Within r2SCAN shifted to the HSE06 gap, RbAcCr<sub>2</sub>O<sub>8</sub> (P-3m1) is found to have a threshold energy for direct absorption of 1 per micrometer of 4.29 eV, a calculated absorption onset energy minus bandgap of 0.00 eV, a threshold energy for direct absorption of 10 per micrometer of 4.38 eV, an absorption coefficient at 589 nm from direct transitions of 0.00 per μm and a maximum theoretical PV efficiency for a 0.5-micrometer-thick absorber (direct absorption only) of 0.0 %.
Within r2SCAN shifted to the HSE06 gap, AgInAs<sub>2</sub>O<sub>7</sub> (C2/c) is found to have a threshold energy for direct absorption of 1 per micrometer of 3.84 eV, a calculated absorption onset energy minus bandgap of 1.00 eV, a threshold energy for direct absorption of 10 per micrometer of 5.54 eV, an absorption coefficient at 589 nm from direct transitions of 0.00 per μm and a maximum theoretical PV efficiency for a 0.5-micrometer-thick absorber (direct absorption only) of 1.1 %.
CsBe2(HPO4)(PO4) (P-1) was studied in r2SCAN shifted to the HSE06 gap, where its threshold energy for direct absorption of 1 per micrometer equals 8.94 eV, its calculated absorption onset energy minus bandgap equals 1.39 eV, its threshold energy for direct absorption of 10 per micrometer equals 9.52 eV, its absorption coefficient at 589 nm from direct transitions equals 0.00 per μm and its maximum theoretical PV efficiency for a 0.5-micrometer-thick absorber (direct absorption only) equals 0.0 %.
(NH<sub>4</sub>)<sub>2</sub>PO<sub>3</sub>F·H<sub>2</sub>O (P2<sub>1</sub>/c) was studied in r2SCAN+rVV10 shifted to the HSE06 gap, where its threshold energy for direct absorption of 1 per micrometer equals 7.56 eV, its calculated absorption onset energy minus bandgap equals 0.73 eV, its threshold energy for direct absorption of 10 per micrometer equals 8.73 eV, its absorption coefficient at 589 nm from direct transitions equals 0.00 per μm and its maximum theoretical PV efficiency for a 0.5-micrometer-thick absorber (direct absorption only) equals 0.0 %.